Calculated properties

CoNi₃Cu₂ in Pmn2₁ was studied in r²SCAN (remark: without LO-TO splitting), where its highest-frequency Γ mode without LO–TO splitting equals 293 1/cm. Within PET-OMat-S (machine-learned potential), Fe5Co6Al in Immm (remark: without LO-TO splitting) is found to have a highest-frequency Γ mode without LO–TO splitting of 342 1/cm. Within PET-MAD-S 1.6 (machine-learned potential), Sn₄BiTe₅ in I4/m (remark: without LO-TO splitting) is found to have a highest-frequency Γ mode without LO–TO splitting of 102 1/cm. TiTaWRu in P4mm was studied in PET-MAD-S 1.6 (machine-learned potential) (remark: without LO-TO splitting), where its highest-frequency Γ mode without LO–TO splitting equals 291 1/cm. Fe₂CoNi in R3m was studied in MACE-MPA-0 (machine-learned potential) (remark: without LO-TO splitting), where its highest-frequency Γ mode without LO–TO splitting equals 234 1/cm. IrPdSi₂ in Pmc2₁ was studied in MACE-MPA-0 (machine-learned potential) (remark: without LO-TO splitting), where its highest-frequency Γ mode without LO–TO splitting equals 374 1/cm. Ti₄SnN₂O in P-6m2 was studied in GGA-PBEsol (remark: without LO-TO splitting), where its highest-frequency Γ mode without LO–TO splitting equals 642 1/cm. Within SevenNet-0 (machine-learned potential), Ba₂LaO₃ in Immm (remark: without LO-TO splitting) is found to have a highest-frequency Γ mode without LO–TO splitting of 297 1/cm.